Ca2WInO6 (Fm-3m), at 8 GPa; DFT (PBEsol); cell volume per atom: 12.4 Å3/atom